Simulation summary

compound, space group, system, theory, result
AlN2Nb, "I41/amd, tetragonal", -, GGA-PBEsol, bulk modulus B_0 293 GPa
IST (In3SbTe2), "Immm, orthorhombic", in the Sc3SbTe2 lattice, OFR2, D(E) averaged from about 0.2 eV below to about 0.2 eV above E_F 0.262 states/eV per atom